Cd3HgZn2Te5Se (Cm) by optPBE-vdW -> enthalpy of mixing ΔH_mix from the Cm end members Cd3HgZn2Te6 and Cd3HgZn2Se6 6.533 meV per atom